First-principles data

Q: What does DFT (PBEsol) give for the (110) surface of Mg2NiAg (P4/mmm) (15.2 Å film)?
A: The WF is 4.0 eV.

Task: estimate the DFT (PBEsol) result for Sn<sub>3</sub>AlZn<sub>4</sub>Ba<sub>2</sub> (P-4m2).
Answer: near-Fermi-level density of states (DOS, window half-width ≈ 0.4 eV) 0.296 states/eV per atom

Task: estimate the r2SCAN+SOC result for Au<sub>4</sub>RhSc<sub>5</sub> (110) (P4/mmm) (thickness t = 7.0 Å) (remark: doubtful: it includes the strain energy of another functional's geometry).
Answer: specific surface energy 1.2 J/m²

Task: estimate the DFT-LDA result for a cadmium substitutional (Cd<sub>Mo</sub>) in molybdenum (1 of 32 replaced) (remark: doubtful: it includes the strain energy of another functional's geometry).
Answer: substitution energy E<sub>sub</sub> 1.4 eV